Simulation summary

r2SCAN run on WReAl (space group No. 129) finished: mean linear thermal expansion coefficient at 300 K within the full quasi-harmonic approximation (r2SCAN) = 5.7 ppm/°C, r²SCAN fraction of the positive part of CTE(300 K) compensated by modes with γ_i < 0 = 0.0 %
r2SCAN, fully quasi-harmonic run on potassium hexaboride (KB6) (space group No. 221) finished: mean linear thermal expansion coefficient at 300 K within the full quasi-harmonic approximation (r2SCAN) = 4.9 ppm/°C
r2SCAN, fully quasi-harmonic run on SrHgPb (space group P63mc) finished: mean linear thermal expansion coefficient at 300 K within the full quasi-harmonic approximation (r2SCAN) = 31.8 ppm/°C
r2SCAN, fully quasi-harmonic run on Ba2LaSbO6 (space group No. 148) finished: mean linear thermal expansion coefficient at 300 K within the full quasi-harmonic approximation (r2SCAN) = 8.8 ppm/°C
r2SCAN run on TmZn3 (space group Pnma) finished: mean linear thermal expansion coefficient at 300 K within the full quasi-harmonic approximation (r2SCAN) = 17.1 ppm/°C, r²SCAN fraction of the positive part of CTE(300 K) compensated by modes with γ_i < 0 = 0.0 %, Eα² at 300 K (Young's modulus E, mean linear CTE α from r2SCAN) = 30.7 J/(m³ K²)
r2SCAN run on Heusler Co2MnSi (space group Fm-3m) finished: mean linear thermal expansion coefficient at 300 K within the full quasi-harmonic approximation (r2SCAN) = 8.6 ppm/°C, r²SCAN fraction of the positive part of CTE(300 K) compensated by modes with γ_i < 0 = 0.0 %
r2SCAN, fully quasi-harmonic run on Na2AuAs (space group Cmcm) finished: mean linear thermal expansion coefficient at 300 K within the full quasi-harmonic approximation (r2SCAN) = 36.5 ppm/°C